Relaxed structures from a DFT study of these cases:
- a Si dangling bond (backed by one Ge, one O and one Si) with added Cl near the interface of SiO2 on Si0.5Ge0.5(001) strained to Si
- a Si dangling bond (backed by one Ge, one O and one Si) near the interface of SiO2 on Si0.5Ge0.5(001) strained to Si

They can include metastable forms and reference structures, such as a clean host or a free molecule. Learned potentials proposed many of the starting structures, and made any amorphous part.

A periodic cell (ClGe44H5O69Si89), relaxed in r2SCAN:
208
Lattice="10.8886 0 0 0 10.8886 0 0.5626 0.159 30.5215" pbc="T T T"
O 10.854 0.035 0.123
O 2.898 8.146 0.128
O 8.396 2.644 0.259
Si 4.422 4.207 0.542
Si 1.729 7.07 0.581
Si 3.974 9.291 0.639
Si 1.201 0.928 0.735
Si 7.31 1.509 0.767
Si 9.44 3.79 0.817
Si 7.473 7.293 0.803
Si 9.08 9.037 0.755
Si 2.856 5.408 1.861
Ge 0.115 8.168 1.939
Ge 0.2 2.648 2.045
Ge 5.672 2.759 1.964
Si 8.285 5.44 2.025
Ge 5.632 8.212 1.983
Si 2.783 10.743 2.065
Si 8.292 10.787 2.127
Ge 4.193 1.354 3.326
Ge 4.224 6.75 3.336
Si 1.582 4.065 3.358
Si 6.978 4.087 3.447
Ge 9.704 6.743 3.429
Ge 9.7 1.255 3.479
Si 1.46 9.438 3.473
Si 6.892 9.542 3.507
Si 2.898 2.736 4.778
Si 8.346 2.719 4.8
Ge 0.184 5.349 4.827
Ge 5.566 5.39 4.835
Si 2.875 8.113 4.784
Si 8.315 8.163 4.799
Ge 0.152 10.786 4.917
Ge 5.517 10.879 4.862
Ge 1.559 1.353 6.216
Ge 6.982 1.362 6.219
Si 9.665 4.028 6.231
Si 4.2 4.051 6.239
Ge 1.565 6.755 6.232
Ge 6.984 6.79 6.22
Si 4.154 9.486 6.223
Si 9.616 9.465 6.269
Ge 5.61 2.746 7.643
Si 8.315 5.378 7.61
Ge 0.156 8.144 7.637
Ge 5.583 8.184 7.627
Si 2.847 10.832 7.631
Si 8.289 10.837 7.64
Ge 0.161 2.712 7.652
Si 2.873 5.378 7.656
Ge 4.197 1.338 9.01
Ge 9.654 6.744 9.028
Si 1.516 9.506 9.046
Ge 9.636 1.324 9.059
Si 1.544 4.045 9.059
Si 6.996 4.074 9.055
Ge 4.208 6.784 9.057
Si 6.95 9.521 9.052
Si 2.896 2.72 10.446
Si 8.304 8.147 10.395
Ge 5.559 10.87 10.449
Si 8.314 2.735 10.47
Ge 5.612 5.399 10.469
Ge 11.038 5.362 10.454
Si 2.862 8.19 10.451
Ge 11.028 10.823 10.475
Ge 1.546 6.763 11.844
Si 9.6 9.463 11.817
Ge 1.566 1.338 11.857
Ge 6.921 1.386 11.874
Si 4.228 4.056 11.865
Si 9.666 4.05 11.887
Ge 7.01 6.798 11.873
Si 4.174 9.555 11.86
Ge 10.967 8.102 13.209
Ge 5.591 8.233 13.207
Si 8.226 10.791 13.176
Ge 11.076 2.715 13.269
Si 2.918 5.4 13.255
Si 8.347 5.402 13.293
Si 2.87 10.872 13.328
Ge 5.57 2.783 13.373
Ge 9.604 1.238 14.509
Ge 4.269 6.841 14.633
Si 1.461 9.429 14.561
Si 1.598 4.07 14.657
Si 6.922 9.53 14.677
Ge 4.179 1.388 14.824
Si 7.022 4.139 14.751
Ge 9.65 6.769 14.763
Si 10.94 10.713 15.865
Si 8.377 2.651 15.977
Si 2.802 8.157 15.98
Ge 11.139 5.382 16.1
Ge 5.822 5.708 16.13
Si 8.281 8.23 16.084
Si 3.032 2.991 16.219
Ge 5.625 10.882 16.181
O 1.092 0.882 16.563
Si 10.091 3.601 17.248
Si 7.319 1.159 17.437
Si 4.238 4.598 17.365
Si 1.831 6.576 17.421
Si 3.985 9.596 17.36
Si 9.45 9.748 17.38
Si 0.816 1.992 17.712
O 2.31 2.644 17.709
Ge 6.966 7.178 17.78
O 3.072 5.626 17.926
O 8.419 10.922 17.922
H 3.072 10.548 18.053
O 5.026 3.958 18.638
H 9.679 3.996 18.607
O 6.815 1.996 18.747
O 1.116 7.199 18.748
O 10.008 8.959 18.707
Si 5.37 8.567 18.881
O 11.229 1.188 19.035
Si 6.342 3.407 19.39
O 7.574 4.471 19.388
O 9.604 6.428 19.525
Si 10.65 7.681 19.483
Si 8.023 6.019 19.674
O 5.971 9.875 19.7
O 4.81 7.547 20.048
Si 10.956 1.27 20.624
O 5.884 3.161 20.905
O 9.368 1.236 21
O 11.057 8.181 20.969
O 0.72 2.655 21.108
O 4.666 0.844 21.211
Si 5.664 10.464 21.184
O 7.721 6.264 21.263
O 0.729 10.822 21.274
O 3.287 3.035 21.52
Si 4.59 7.734 21.647
Si 4.736 2.378 21.729
O 7.06 10.956 21.807
O 1.604 5.041 21.865
Si 10.951 9.49 21.921
Si 1.797 3.419 22.032
O 3.053 7.351 21.969
O 4.948 9.272 22.026
Si 8.609 0.321 22.116
O 9.371 9.78 22.166
O 5.54 6.767 22.514
Si 7.003 6.121 22.716
Si 2.343 6.15 22.787
O 6.898 4.587 23.239
O 5.226 2.483 23.269
O 0.795 9.226 23.33
O 8.715 1.052 23.546
O 1.496 2.912 23.533
O 3.504 5.326 23.561
O 1.374 6.759 23.921
O 7.766 6.973 23.863
Si 6.138 3.482 24.164
H 1.814 3.419 24.289
Si 0.698 8.11 24.494
O 10.056 7.778 24.802
Si 8.106 1.247 25.023
O 7.171 2.575 25.02
Si 3.843 5.169 25.121
O 5.171 4.262 25.207
Si 8.621 7.215 25.212
O 7.249 10.805 25.434
O 2.504 4.443 25.719
O 4.089 6.595 25.826
O 1.397 8.644 25.836
O 9.369 1.479 26.012
O 8.774 5.79 25.991
O 7.959 8.341 26.182
O 5.447 8.862 26.214
Si 6.91 9.556 26.421
H 2.759 10.63 26.596
O 0.874 2.611 26.739
Si 4.596 7.668 26.929
Si 2.128 3.592 27.05
Si 2.129 9.395 27.073
Si 10.232 2.203 27.169
O 3.511 2.845 27.393
O 9.468 3.61 27.506
Si 9.129 5.207 27.463
O 3.292 8.365 27.607
O 5.721 4.155 27.911
O 6.948 10.164 27.926
O 10.439 6.027 28
O 5.529 6.846 27.989
O 1.782 4.612 28.247
O 1.042 9.786 28.23
O 5.504 1.496 28.305
O 10.354 1.094 28.366
Si 4.77 2.934 28.399
O 7.853 5.519 28.406
Si 6.25 5.521 28.607
Si 6.229 0.23 29.014
Si 0.696 5.512 29.029
Si 10.892 10.648 29.139
Cl 2.653 1.266 29.406
O 9.744 9.614 29.658
O 1.508 6.703 29.754
O 4.359 3.367 29.922
H 7.727 7.307 29.89
O 5.179 10.213 29.862
O 7.357 0.86 29.974
O 10.815 4.583 30.088
O 5.898 5.445 30.203

A periodic cell (ClGe44H5O69Si89), relaxed in r2SCAN:
208
Lattice="10.8886 0 0 0 10.8886 0 0.5626 0.159 30.5215" pbc="T T T"
O 2.883 8.171 0.13
O 8.374 2.679 0.232
Si 4.489 4.101 0.548
Si 1.726 7.074 0.563
Si 3.955 9.333 0.605
Si 7.301 1.537 0.76
Si 9.405 3.824 0.832
Si 7.491 7.343 0.79
Si 9.144 9.076 0.76
Si 1.151 1.117 0.896
Si 2.825 5.333 1.791
Si 8.278 5.49 2.041
Ge 0.151 8.191 1.959
Ge 5.606 8.228 1.951
Si 2.833 10.859 2.023
Ge 5.74 2.785 2.058
Si 8.278 10.807 2.12
Ge 10.871 2.622 2.264
Ge 4.174 6.735 3.279
Ge 4.219 1.394 3.37
Si 1.53 4.064 3.365
Ge 9.71 6.782 3.441
Si 1.476 9.535 3.433
Si 6.992 4.154 3.512
Si 6.868 9.549 3.488
Ge 9.525 1.254 3.643
Si 2.858 8.15 4.74
Si 2.873 2.764 4.79
Ge 0.174 5.377 4.845
Ge 5.521 5.438 4.841
Si 8.299 8.189 4.799
Si 8.259 2.764 4.925
Ge 0.13 10.802 4.935
Ge 5.522 10.891 4.88
Ge 1.538 1.375 6.227
Si 4.17 4.082 6.249
Ge 1.552 6.803 6.223
Ge 6.962 6.819 6.224
Si 4.141 9.493 6.215
Ge 6.917 1.383 6.298
Si 9.66 4.06 6.269
Si 9.599 9.479 6.285
Si 8.291 5.405 7.624
Ge 5.568 8.207 7.638
Si 2.828 10.841 7.627
Ge 0.152 2.733 7.676
Ge 5.546 2.773 7.687
Si 2.851 5.418 7.657
Ge 11.022 8.159 7.651
Si 8.276 10.858 7.662
Ge 4.152 1.347 9.034
Ge 9.633 6.761 9.044
Ge 9.625 1.342 9.077
Si 1.534 4.074 9.069
Si 6.973 4.093 9.067
Ge 4.196 6.803 9.066
Si 1.499 9.521 9.052
Si 6.936 9.54 9.066
Si 8.288 8.165 10.409
Si 2.869 2.739 10.465
Si 8.296 2.752 10.479
Ge 5.596 5.417 10.482
Ge 11.02 5.377 10.465
Si 2.847 8.206 10.457
Ge 11.017 10.837 10.486
Ge 5.54 10.888 10.458
Ge 1.534 6.776 11.85
Si 9.589 9.477 11.828
Ge 1.546 1.353 11.872
Ge 6.906 1.4 11.881
Si 4.215 4.067 11.876
Si 9.652 4.062 11.895
Ge 6.997 6.811 11.883
Si 4.16 9.568 11.867
Ge 10.957 8.113 13.216
Ge 5.579 8.245 13.211
Si 8.213 10.804 13.181
Ge 11.057 2.725 13.28
Si 2.904 5.411 13.261
Si 8.334 5.412 13.299
Si 2.858 10.885 13.334
Ge 5.557 2.793 13.382
Ge 9.593 1.245 14.518
Ge 4.262 6.848 14.633
Si 1.455 9.437 14.566
Si 1.586 4.075 14.662
Si 6.911 9.538 14.68
Ge 4.17 1.393 14.831
Si 7.015 4.144 14.755
Ge 9.643 6.775 14.766
Si 10.933 10.718 15.868
Si 8.369 2.658 15.984
Si 2.803 8.167 15.981
Ge 11.129 5.385 16.105
Ge 5.814 5.711 16.128
Si 8.275 8.238 16.081
Si 3.022 2.994 16.222
Ge 5.616 10.887 16.187
O 1.088 0.886 16.564
Si 10.085 3.602 17.256
Si 7.314 1.16 17.437
Si 4.233 4.598 17.364
Si 1.833 6.579 17.407
Si 3.984 9.599 17.373
Si 9.444 9.751 17.381
Si 0.81 1.993 17.717
O 2.303 2.647 17.715
Ge 6.962 7.178 17.769
O 3.069 5.629 17.921
O 8.413 10.924 17.925
H 3.07 10.548 18.069
O 5.018 3.958 18.639
H 9.675 3.988 18.618
O 6.808 1.993 18.748
O 1.123 7.21 18.73
O 10.002 8.957 18.707
Si 5.374 8.559 18.885
O 11.225 1.181 19.035
Si 6.333 3.403 19.388
O 7.562 4.47 19.389
O 9.611 6.41 19.476
Si 10.649 7.668 19.46
Si 8.028 6.018 19.648
O 5.991 9.85 19.72
O 4.811 7.528 20.039
Si 10.959 1.234 20.627
O 5.878 3.143 20.901
O 9.374 1.192 21.01
O 11.055 8.137 20.954
O 0.725 2.608 21.134
O 4.693 0.805 21.244
O 7.755 6.289 21.238
Si 5.687 10.423 21.212
O 0.737 10.777 21.254
O 3.297 2.973 21.548
Si 4.606 7.69 21.643
Si 4.758 2.345 21.744
O 7.078 10.913 21.848
O 1.629 4.989 21.855
Si 10.965 9.444 21.905
Si 1.809 3.37 22.05
O 3.071 7.301 21.971
O 4.972 9.222 22.041
Si 8.632 0.275 22.135
O 9.388 9.732 22.169
O 5.556 6.701 22.487
Si 7.039 6.102 22.686
Si 2.369 6.092 22.781
O 6.99 4.553 23.177
O 5.277 2.473 23.274
O 0.825 9.168 23.301
O 8.771 0.995 23.568
O 1.499 2.884 23.556
O 3.527 5.264 23.555
O 7.764 6.964 23.85
O 1.391 6.692 23.911
Si 6.225 3.475 24.129
H 1.898 3.339 24.306
Si 0.717 8.051 24.461
O 10.076 7.72 24.768
Si 8.159 1.228 25.038
O 7.245 2.567 24.998
Si 3.929 5.146 25.104
O 5.296 4.3 25.167
Si 8.634 7.189 25.193
O 7.291 10.804 25.476
O 2.668 4.346 25.752
O 4.132 6.597 25.772
O 1.42 8.591 25.795
O 9.41 1.469 26.038
O 8.756 5.763 25.975
O 8.01 8.325 26.172
O 5.501 8.853 26.202
Si 6.963 9.534 26.437
H 2.851 10.588 26.41
O 0.891 2.639 26.716
Si 4.627 7.662 26.89
Si 2.194 9.399 26.962
Si 2.143 3.597 27.087
Si 10.267 2.225 27.177
O 9.492 3.623 27.514
Si 9.095 5.205 27.46
O 3.41 2.741 27.607
O 3.325 8.371 27.553
O 5.603 4.15 27.85
O 10.345 6.089 28.027
O 5.521 6.832 27.97
O 7.013 10.092 27.966
O 5.543 1.402 28.108
O 1.705 4.745 28.136
O 1.135 9.883 28.097
O 10.429 1.148 28.396
Si 4.824 2.827 28.378
O 7.791 5.451 28.38
Si 6.192 5.481 28.574
Si 6.236 0.208 28.971
Si 0.638 5.581 29.02
Si 11.051 10.702 29.097
O 1.475 6.767 29.73
O 9.905 9.713 29.694
O 5.121 10.248 29.799
H 7.767 7.291 29.877
O 7.283 0.912 29.974
O 4.749 3.051 29.987
Cl 2.086 2.764 30.072
O 10.77 4.686 30.127
O 5.835 5.404 30.165
O 0.979 0.187 30.455

A periodic cell (ClGe44H5O69Si89), relaxed in HSE06:
208
Lattice="10.8886 0 0 0 10.8886 0 0.5626 0.159 30.5215" pbc="T T T"
O 2.883 8.164 0.142
O 8.363 2.678 0.25
Si 4.499 4.108 0.557
Si 1.729 7.066 0.573
Si 3.952 9.328 0.611
Si 7.294 1.534 0.77
Si 9.397 3.818 0.846
Si 7.504 7.345 0.804
Si 9.156 9.086 0.769
Si 1.157 1.124 0.902
Si 2.831 5.333 1.799
Ge 0.157 8.192 1.967
Ge 5.608 8.223 1.954
Si 2.83 10.853 2.028
Ge 5.74 2.787 2.071
Si 8.281 5.49 2.055
Si 8.275 10.806 2.127
Ge 10.863 2.615 2.276
Ge 4.175 6.736 3.285
Ge 4.214 1.393 3.375
Si 1.532 4.061 3.365
Ge 9.713 6.785 3.448
Si 1.48 9.535 3.441
Si 6.994 4.157 3.522
Si 6.867 9.545 3.49
Ge 9.515 1.251 3.656
Si 2.86 8.151 4.744
Si 2.87 2.763 4.793
Ge 0.178 5.374 4.846
Ge 5.519 5.44 4.847
Si 8.298 8.19 4.801
Si 8.255 2.767 4.933
Ge 0.128 10.8 4.939
Ge 5.52 10.89 4.881
Ge 1.537 1.375 6.229
Ge 1.554 6.802 6.224
Ge 6.962 6.819 6.226
Si 4.141 9.493 6.216
Ge 6.914 1.382 6.301
Si 4.166 4.082 6.25
Si 9.66 4.062 6.27
Si 9.594 9.478 6.286
Si 8.291 5.403 7.622
Ge 5.567 8.209 7.638
Ge 11.02 8.157 7.647
Si 2.827 10.839 7.625
Ge 0.15 2.734 7.676
Ge 5.542 2.773 7.686
Si 2.851 5.417 7.658
Si 8.274 10.857 7.661
Ge 4.149 1.347 9.032
Ge 9.631 6.76 9.041
Si 1.497 9.52 9.046
Ge 9.621 1.344 9.075
Si 1.533 4.075 9.066
Si 6.972 4.092 9.062
Ge 4.193 6.805 9.065
Si 6.935 9.541 9.064
Si 8.285 8.166 10.403
Si 2.866 2.74 10.459
Si 8.29 2.753 10.474
Ge 5.595 5.416 10.475
Ge 11.018 5.379 10.46
Si 2.842 8.207 10.452
Ge 11.015 10.836 10.479
Ge 5.539 10.889 10.454
Ge 1.53 6.777 11.847
Si 9.585 9.477 11.819
Ge 1.545 1.351 11.863
Ge 6.902 1.402 11.88
Si 4.211 4.067 11.866
Si 9.646 4.063 11.886
Ge 6.995 6.812 11.875
Si 4.153 9.57 11.858
Ge 10.951 8.117 13.211
Ge 5.57 8.245 13.198
Si 8.211 10.8 13.172
Ge 11.052 2.725 13.264
Si 2.904 5.41 13.251
Si 8.33 5.412 13.287
Si 2.854 10.884 13.326
Ge 5.549 2.794 13.375
Ge 9.593 1.244 14.504
Si 1.583 4.073 14.643
Ge 4.257 6.848 14.624
Si 1.453 9.441 14.561
Si 7.009 4.147 14.741
Si 6.903 9.537 14.666
Ge 4.161 1.391 14.823
Ge 9.633 6.777 14.756
Si 10.927 10.718 15.86
Si 8.363 2.657 15.958
Si 2.799 8.167 15.972
Ge 11.125 5.384 16.078
Ge 5.811 5.713 16.116
Si 8.253 8.232 16.069
Si 3.007 2.994 16.208
Ge 5.611 10.883 16.173
O 1.07 0.872 16.585
Si 10.074 3.605 17.225
Si 4.223 4.596 17.345
Si 7.311 1.163 17.413
Si 1.826 6.574 17.388
Si 3.981 9.597 17.365
Si 9.427 9.746 17.354
Si 0.796 2.002 17.711
O 2.286 2.654 17.695
Ge 6.948 7.176 17.768
O 3.062 5.628 17.898
O 8.408 10.926 17.895
H 3.068 10.548 18.053
O 5.015 3.959 18.615
H 9.649 4.006 18.577
O 6.806 2.004 18.716
O 1.106 7.202 18.703
O 9.989 8.944 18.669
Si 5.359 8.559 18.889
O 11.211 1.229 19.048
Si 6.322 3.401 19.371
O 7.549 4.469 19.392
Si 10.638 7.667 19.434
O 9.602 6.41 19.466
Si 8.023 6.013 19.645
O 5.969 9.848 19.724
O 4.794 7.533 20.042
Si 10.947 1.251 20.636
O 5.853 3.125 20.874
O 11.052 8.153 20.918
O 9.364 1.2 21.021
O 0.707 2.615 21.172
O 7.76 6.289 21.233
Si 5.678 10.415 21.218
O 0.727 10.786 21.238
O 4.684 0.792 21.262
O 3.284 2.959 21.556
Si 4.604 7.684 21.646
Si 4.747 2.337 21.739
O 7.074 10.901 21.84
O 1.63 4.982 21.884
Si 10.959 9.45 21.878
O 3.076 7.289 21.983
O 4.97 9.213 22.049
Si 8.624 0.266 22.131
Si 1.806 3.365 22.074
O 9.385 9.729 22.144
O 5.564 6.699 22.478
Si 7.047 6.103 22.68
Si 2.367 6.091 22.8
O 6.992 4.555 23.166
O 5.277 2.483 23.261
O 0.819 9.168 23.27
O 8.763 0.964 23.571
O 1.511 2.876 23.58
O 3.519 5.27 23.582
O 7.773 6.958 23.845
O 1.384 6.705 23.914
Si 6.228 3.477 24.114
H 1.913 3.329 24.326
Si 0.712 8.07 24.445
O 10.073 7.747 24.761
Si 8.154 1.225 25.034
O 7.247 2.565 24.973
Si 3.938 5.139 25.122
O 5.307 4.299 25.159
Si 8.638 7.204 25.187
O 7.279 10.816 25.491
O 2.692 4.33 25.781
O 4.142 6.588 25.787
O 1.419 8.629 25.767
O 9.405 1.479 26.027
O 8.774 5.788 25.978
O 8.002 8.34 26.157
O 5.497 8.853 26.215
Si 6.955 9.541 26.443
H 2.858 10.606 26.412
O 0.887 2.641 26.716
Si 4.619 7.664 26.897
Si 2.189 9.416 26.947
Si 2.138 3.589 27.107
Si 10.261 2.232 27.165
O 9.489 3.631 27.498
Si 9.09 5.211 27.457
O 3.309 8.376 27.535
O 3.386 2.725 27.654
O 5.566 4.157 27.856
O 5.502 6.836 27.985
O 7 10.096 27.971
O 5.537 1.407 28.126
O 1.683 4.736 28.144
O 10.331 6.086 28.053
O 1.122 9.892 28.076
O 10.421 1.154 28.381
Si 4.813 2.826 28.398
O 7.769 5.446 28.355
Si 6.175 5.481 28.573
Si 6.229 0.21 28.982
Si 0.625 5.571 29.036
Si 11.056 10.717 29.085
O 9.925 9.733 29.711
O 1.472 6.745 29.752
O 5.12 10.248 29.812
H 7.792 7.27 29.894
O 7.274 0.907 29.989
O 4.767 3.053 30.004
O 10.755 4.678 30.139
Cl 2.121 2.829 30.157
O 5.84 5.404 30.167
O 1.012 0.226 30.414
